{"compound": "FePdNi4", "space_group": "C2/m", "system": "(110) surface, 12.8 Å film", "method": "HSE06", "density of states within about 0.2 eV of the Fermi level [states/eV per atom]": 0.254, "spin polarisation near the Fermi level [%]": -21.52, "largest spin moment on one atom [μB]": 3.483}